Mn3AlAs3 in C2221
functional: r²SCAN+rVV10
magnetization M: 0.71 μB/atom

CsK₂Sb in Fm3̄m, no. 225
functional: diffusion Monte Carlo on cohesion (with LDA's fixed nodes)
cohesive energy E_coh from diffusion quantum Monte Carlo: 1.87 eV per atom

In₂WO₅ in P2₁/c, no. 14
functional: r2SCAN meta-GGA
cell volume per atom: 13.9 Å3/atom

InNbRuS₅ in I4₁/amd, no. 141
functional: r²SCAN+rVV10
cell volume per atom: 19.9 Å3/atom

NbCr₄C₂N in R3̄m, no. 166, double counting: fixed, bands: pbesol, kelvin: 600
functional: PBEsol+DMFT at 600 K with a fixed double counting
magnetic-ion contribution to the states at the poorer edge of the DMFT gap (0 if there is no gap or a wide band sets it): 0.00 %

Fe₃Mo₅O₁₂ in P1, no. 1
functional: r²SCAN+U
magnetization M: 0.30 μB/atom

MoTeO₆ in Pn3̄, no. 201
functional: a learned potential, on a structure that the potential relaxed and DFT didn't
MLIP-relaxed volume (no DFT relaxation): 12.10 Å3/atom
MLIP formation energy (MLIP-relaxed structure, no DFT relaxation): -1.371 eV per atom
energy relative to competing phases from a machine-learning potential, on a geometry optimized with the potential but not with DFT: 103 meV/atom

TiRu3B2 in C2/m
functional: r2SCAN meta-GGA
cell volume per atom: 11.2 Å3/atom

LiCdBi in F4̄3m, no. 216
functional: r²SCAN+D4
enthalpy of formation: -0.28 eV per atom

MoSbS4 in P1
functional: r²SCAN+rVV10
theoretical density: 3.98 g/cm3
decomposition energy ΔEd (compound minus competing phases): 50 meV/atom
atomization energy per atom: 4.10 eV per atom

Ta₃O₄N in C2/m, no. 12
functional: r2SCAN meta-GGA
theoretical density: 10.57 g/cm3
decomposition energy ΔEd (compound minus competing phases): 346 meV/atom
atomization energy per atom: 7.18 eV per atom
DOS at the Fermi level: 0.18 per eV per atom

PaFe₂Al in Fm3̄m, no. 225
functional: HSE06 hybrid DFT
theoretical band gap Eg: 0.00 eV